{"compound": "ZnPdScMg", "space_group": "Imm2", "method": "HISS", "remark": "doubtful: it includes the strain energy of another functional's geometry", "energy of mixing from Sc2PdZn and Mg2PdZn in the Fm-3m structure [meV/atom]": -12.82}